{"formula": "C7H8BrCuNO", "sg": "P-1", "xc": "HSE06", "calculated band gap [eV]": 3.5}
{"formula": "Sr2Zn2Ga", "sg": "C2/m", "xc": "r2SCAN", "elastic constant (C44) [GPa]": 25.2, "elastic constant (C55) [GPa]": 14.8, "elastic constant (C66) [GPa]": 22.6, "elastic constant (C15) [GPa]": -1.0, "elastic constant (C25) [GPa]": 3.1, "elastic constant (C35) [GPa]": 5.9}